Simulation summary

| compound | symmetry | case | theory | remark | distance from Mn to C (the 4 nearest C) [Å] | stretching force constant between Mn and C (the 4 nearest C) [eV/Å²] |
|---|---|---|---|---|---|---|
| C | Fd-3m | Mn substitutional, charge -1 | DFT (PBEsol) | from a small supercell, whose images affect the defect strongly | 1.74 | 27.7 |